With PBE0, we obtain for CuAgBr2 in P-4m2 a computed Eg of 2.0 eV.
With r²SCAN, we obtain for Ge₃Si₂C in P3m1 a unit-cell parameter a of 3.687 angstrom and a c-axis lattice parameter of 9.180 angstrom.